Calculated properties

interstitial O atom in the subsurface layers of the Al/Ir-terminated IrAl(110) slab, O coverage 5.9 atoms/nm² (3 per cell), most weakly bound atom at its most stable site 2.15–4.3 Å below the surface, the rest staying adsorbed / rev-vdW-DF2 (remark: a whole plane shifted sideways, so it may depend on the slab's size) / vibrational frequency of O in the fixed host (lowest of three modes) 397 cm⁻¹ / vibrational frequency of O in the fixed host (middle of three modes) 465 cm⁻¹ / vibrational frequency of O in the fixed host (highest of three modes) 639 cm⁻¹
transition state for diffusion of O into the Al-terminated θ-CuAl2(001) surface, θ_O = 5.5 nm⁻² (4 atoms/cell), least-bound adatom between its lowest on-surface minimum and its lowest subsurface minimum at depth ≤ 2.15 Å, rest of the adlayer still adsorbed / rev-vdW-DF2 / vibrational frequency of O in the fixed host (lower of two modes across the path) 387 cm⁻¹ / vibrational frequency of O in the fixed host (higher of two modes across the path) 579 cm⁻¹
subsurface interstitial O under the Al/Sc-terminated Al3Sc(111) surface, the most weakly bound atom of an adsorbed layer of 10.3 O atoms/nm² (9 per cell), with the others left on the surface, most stable site up to 2.15 Å deep / rev-vdW-DF2 (remark: the layer reconstructs the surface, and other reconstructions may be lower) / vibrational frequency of O in the fixed host (lowest of three modes) 358 cm⁻¹ / vibrational frequency of O in the fixed host (middle of three modes) 449 cm⁻¹ / vibrational frequency of O in the fixed host (highest of three modes) 616 cm⁻¹